Computed values

| compound | space group | method | result |
|---|---|---|---|
| Ca5Si2Sb | I4/mcm | DFT-r2SCAN | mean Bader atomic volume of calcium 16.3 Å3; mean Bader atomic volume of silicon 38.9 Å3; mean Bader atomic volume of antimony 56.5 Å3 |
| CaNi2In9 | P6/mmm | DFT-r2SCAN | volume-specific absorption cross-section σ_abs/V of a small sphere in H₂O (400–700 nm) 12 μm²/μm³; volume-specific absorption cross-section σ_abs/V of a small sphere in H₂O (700–1350 nm) 2.9 μm²/μm³ |
| AgBeAsO4 | I-4 | r2SCAN shifted to the HSE06 gap | E_onset (direct absorption, α = 1/μm) 4.44 eV; calculated absorption onset relative to the band gap 0.86 eV; E_onset (direct absorption, α = 10/μm) 6.09 eV; α at 589 nm (direct transitions only) 0.00 per μm; ideal solar cell efficiency for a 0.5 μm thick absorber with direct absorption only 0.0 % |
| GaGeCl | Cmcm | r2SCAN+rVV10 shifted to the HSE06 gap | refractive index n_a at 589 nm 3.71; index of refraction for b-polarized light (589 nm) 2.69; refractive index n_c at 589 nm 2.85 |
| Pd2ZrIn | P63/mmc | DFT-r2SCAN | spectral reflectance R(λ) at 450 nm 47 %; spectral reflectance R(λ) at 550 nm 52 %; spectral reflectance R(λ) at 633 nm 42 %; spectral reflectance R(λ) at 650 nm 40 % |
| Ca2Zn | I4/mmm | DFT-r2SCAN | plasma frequency ω_p 4.71 eV; root-mean-square Fermi velocity 5.73 ×10⁵ m/s; ρ_0 × λ 14.1 ×10⁻¹⁶ Ω m²; ħω_p,min 4.64 eV; ħω_p (max) 4.84 eV; resistivity scaling figure of merit ρλ for the best axis 13.2 ×10⁻¹⁶ Ω m² |
| LiPdIrF6 | P-31c | DFT-r2SCAN | average spin moment per Pd atom including induced moments 2 μ_B |
| C6H20Br2N2O2 | P-1 | r2SCAN+rVV10 | incompressibility 17 GPa |
| Sc2NiAs | Amm2 | DFT-r2SCAN | ε_1 at 633 nm 7.5; imaginary dielectric function ε_2(633 nm) 19 |
| Ba2YInO5 | Cmc21 | DFT-r2SCAN | ΔH_f -2.83 eV atom⁻¹ |
| YScRu4 | F-43m | DFT-r2SCAN | absorptive part of the interband relative permittivity at 3 eV 12; absorptive part of the interband relative permittivity at 5 eV 7.6 |
| Ti4Ga3 | P63/m | DFT-r2SCAN | product of resistivity and electron mean free path along the least favourable axis 38.2 ×10⁻¹⁶ Ω m² |
| Ti6Mn5Co | Immm | DFT-r2SCAN | Co magnetic moment 0.98 μ_B |
| LaAc2P3 | Immm | r2SCAN+rVV10 | E_hull 10 meV per atom; cohesive energy (E_coh) 5.52 eV atom⁻¹; crystal density 6.33 g/cm^3; DFT+SOC formation energy -1.760 eV atom⁻¹ |
| LaRhAgSn2 | P4/nmm | DFT-r2SCAN | cell volume per atom 23.2 Å³ per atom |
| ErCu(TeO3)2Cl | P21/c | r2SCAN+U | Néel temperature T_N with the 4f magnetic moments neglected 2.7 K; mean-field transition temperature T_MF without 4f moments 13 K; Curie–Weiss temperature excluding 4f moments -13 K |
| CuScSb2S5 | Cmc21 | r2SCAN+rVV10 | electron effective mass parallel to the layers 0.39 m0; electron DOS effective mass 0.45 m0; N_c at 300 K 7.5e+18 cm^-3; energy of the next conduction band above the lowest one 0.15 eV; effective hole mass 1.1 m0; in-plane m_h* 0.72 m0 |
| CrNb3Se6 | P1 | DFT-r2SCAN | electron occupation of the 3d subshell per chromium atom 4.8; occupied Cr 3d band centre relative to the VBM -2.60 eV; electron occupation of the 4d subshell per niobium atom 4.1; occupied Nb 4d band centre relative to the VBM -2.64 eV; electron occupation of the 4p subshell per selenium atom 4.4; occupied Se 4p band centre relative to the VBM -3.52 eV |
| Tl4ThSe4 | C2/m | r2SCAN+rVV10 | m*_h,b 0.61 m0; hole mass 13° off the bc-plane normal 0.67 m0; hole effective mass at 13 degrees from the crystallographic c direction 2.3 m0 |
| ScZr2 | Cmcm | DFT-r2SCAN | 44 component of the elastic stiffness tensor in Voigt notation 37.4 GPa; 55 component of the elastic stiffness tensor in Voigt notation 40.8 GPa; 66 component of the elastic stiffness tensor in Voigt notation 49.1 GPa |
| KNiScF6 | Imma | DFT-HSE06 | calculated smallest valence-to-conduction band separation at the same k-point 6.04 eV |
| Cs2B12H12 | Fm-3 | r2SCAN shifted to the HSE06 gap | refractive index in the long-wavelength limit 1.66; high-frequency relative permittivity 2.76; refractive index n (λ = 589 nm) 1.69; Abbe value 41; E_onset (direct absorption, α = 1/μm) 7.00 eV; calculated absorption onset relative to the band gap 0.54 eV |
| SrPb2NpO6 | R3 | DFT-HSE06 | calculated smallest valence-to-conduction band separation at the same k-point 3.47 eV |
| Ag2InAl | P4/mmm | DFT-r2SCAN | ΔH_f 0.02 eV atom⁻¹ |